Palladium at an interstitial site in cubic Dy2O3 was studied in DFT-r2SCAN, where its palladium Bader net charge at a total defect charge of +4 equals 1.21 e, its palladium Bader net charge at a total defect charge of +3 equals 0.94 e, its palladium Bader net charge at a total defect charge of +1 equals 0.36 e, its palladium Bader net charge at a total defect charge of 0 equals -0.10 e and its palladium Bader net charge at a total defect charge of -2 equals -0.95 e.